DFT results

| formula | space group | system | functional | result |
|---|---|---|---|---|
| AgMgP | F-43m | T/K = 300 | r²SCAN | frequency at 50% cumulative lattice thermal conductivity 37 cm-1; frequency at 90% cumulative lattice thermal conductivity 169 cm-1 |
| BiFO$_{2}$Sr | P2$_{1}$/m | T/K = 300 | r²SCAN | median phonon mean free path for heat conduction 17 nm; v$_{median}$ of heat-carrying phonons 2.0 km/s; median τ of heat-carrying phonons 10 ps |
| ZnS2O7 | P-1 | - | r²SCAN | Δa/a$_{0}$ in percent at a ΔV/V$_{0}$ of 1% 0.25; Δb/b (%) per 1% ΔV/V 0.06; percent change in lattice parameter c per 1% change in volume 0.44 |
| Ba$_{3}$O$_{5}$SSc$_{2}$ | P4/mmm | hole transport | r2SCAN + spin-orbit coupling | Seebeck coefficient at 900 K and a carrier concentration of 1e+18 cm⁻³ 742 μV K⁻¹; Seebeck coefficient at 900 K and a carrier concentration of 1e+19 cm⁻³ 543 μV K⁻¹; Seebeck coefficient at 900 K and a carrier concentration of 1e+20 cm⁻³ 347 μV K⁻¹; Seebeck coefficient at 900 K and a carrier concentration of 1e+21 cm⁻³ 161 μV K⁻¹ |